Calculated properties

Within r²SCAN+rVV10, neutral antisite copper on the tin sublattice (Cu_{Sn}) in Ni3AgCu2Sn2 (space group P-4m2, no. 115) (supercell of 32 atoms) is found to have a density of states within about 0.4 eV of the Fermi level of 0.480 states/eV per atom. ordered SrCu2Sn0.5Ge1.5 (space group P-4m2, no. 115) was studied in DFT (PBEsol), where its density of states within about 0.4 eV of the Fermi level equals 0.400 states/eV per atom. Within HSE06 hybrid DFT, a neutral missing selenium atom (V_{Se}) in MoCu3Se4 (space group P-43m, no. 215) (supercell of 32 atoms) (remark: doubtful: the average over energy may be far from the value at the Fermi level itself, and can even change the other way) is found to have a density of states within about 0.4 eV of the Fermi level of 0.416 states/eV per atom. Neutral hydrogen at an interstitial site (H_{i}) in Ca3Mg7In4 (space group P-1, no. 2) (supercell of 28 atoms) was studied in DFT (PBEsol), where its density of states within about 0.4 eV of the Fermi level equals 0.450 states/eV per atom. Within r²SCAN-L, substitutional cadmium on the silver site (Cd_{Ag}) in Ca3Ag2Al7 (space group R-3m, no. 166) (1 of 8 replaced) is found to have a density of states within about 0.4 eV of the Fermi level of 0.380 states/eV per atom. Within DFT-LDA, neutral antisite magnesium on the aluminum sublattice (Mg_{Al}) in Mg3RhAl3Si2 (space group P31m, no. 157) (supercell of 54 atoms) is found to have a density of states within about 0.4 eV of the Fermi level of 0.328 states/eV per atom. Substitutional indium on the silicon site (In_{Si}) in ThSiSe (space group I4/mmm, no. 139) (1 of 10 replaced) was studied in DFT (PBEsol) (remark: doubtful), where its density of states within about 0.4 eV of the Fermi level equals 0.294 states/eV per atom. WPt6Cu (space group P4/mmm, no. 123) was studied in r²SCAN+rVV10, where its density of states within about 0.4 eV of the Fermi level equals 0.656 states/eV per atom. Within revTPSS, a neutral missing carbon atom (V_{C}) (site 1 of 3) in ZrTi3C3N (space group R3m, no. 160) (supercell of 32 atoms) is found to have a density of states within about 0.4 eV of the Fermi level of 0.257 states/eV per atom. Within LAK, substitutional gold on the silicon site (Au_{Si}) in ditantalum silicide (Ta2Si) (space group I4/mcm, no. 140) (1 of 8 replaced) is found to have a density of states within about 0.4 eV of the Fermi level of 0.519 states/eV per atom. Within HSE06 hybrid DFT, Zr3TiO (space group Pm-3m) is found to have a density of states within about 0.4 eV of the Fermi level of 0.615 states/eV per atom. Co2Ni3Si10 (space group I4/mmm, no. 139) was studied in rMGGAC (remark: doubtful: the run may have ended in a false, metastable or unconverged electronic or spin state), where its density of states within about 0.4 eV of the Fermi level equals 0.148 states/eV per atom.